Calculated properties

Calculations on the reaction CO* → C* + O* on Mo(110) precovered with 2.3 acac per nm² (1.75 nm² cell, acac: acetylacetonate) with harmonic transition-state theory on optB88-vdW//rev-vdW-DF2 (remark: the same calculation in rev-vdW-DF2 missed its lab check on clean surfaces' barriers; the layer has a lower arrangement that the search missed) yield a lg(k_fwd/s⁻¹) at 200 °C of 4.7, a lg(k_fwd/s⁻¹) at 300 °C of 5.9, a lg(k_fwd/s⁻¹) at 400 °C of 6.8 and a 300 °C reverse rate constant per site at unit coverages, log10(k/s⁻¹) of -8.2.

Calculations on the reaction Rh(CH2CHCH2)3* + H* → Rh(CH2CHCH2)2* + CH3CHCH2* on Rh(100) with harmonic transition-state theory on r2SCAN+rVV10//rev-vdW-DF2 (remark: the same calculation in rev-vdW-DF2 missed its lab check on barriers; a bond is so stretched that an adsorbate may be little more than its pieces; the saddle is only one stage's, and another may be higher; the barrier may be far too high, as the path may not begin at the reactant's lowest pose; the path may not begin at the reactant's pose; DFT didn't follow the whole path; the saddle is mainly another motion than the bond's breaking) yield a log10(kf/s⁻¹) at 200 °C, per site at unit coverages of 0.1, a log10(kf/s⁻¹) at 300 °C, per site at unit coverages of 2.3 and a log10(kf/s⁻¹) at 400 °C, per site at unit coverages of 3.9.

With harmonic transition-state theory on rev-vdW-DF2, we obtain for the reaction IrCp(CO)2* → Ir(CO)2* + (Cp)* on Ir(111) precovered with 5.0 O per nm² (1.61 nm² cell) (remark: this method missed its lab check on clean surfaces' barriers; an adsorbate's ring lies on the surface, and has nearly left its metal; DFT didn't follow the whole path; may be too fast, as any rise to the separated fragments isn't counted) a lg(k_fwd/s⁻¹) at 200 °C of 8.8, a lg(k_fwd/s⁻¹) at 300 °C of 9.5 and a lg(k_fwd/s⁻¹) at 400 °C of 10.0.

Calculations on the reaction Ru(Me-amd)2(CO)2* + O* → Ru(Me-amd)2(CO)* + CO2* on Ru(0001) (Me-amd: N,N'-dimethylacetamidinate) with harmonic transition-state theory on RPBE//rev-vdW-DF2 (remark: the saddle is only one stage's, and another may be higher; a lower path, on which other bonds change too, may exist; the barrier may be far too high, as the path may not begin at the reactant's lowest pose; DFT didn't follow the whole path) yield a log10(kf/s⁻¹) at 200 °C, per site at unit coverages of -7.9, a log10(kf/s⁻¹) at 300 °C, per site at unit coverages of -4.1, a log10(kf/s⁻¹) at 400 °C, per site at unit coverages of -1.5 and a 300 °C reverse rate constant per site at unit coverages, log10(k/s⁻¹) of 7.0.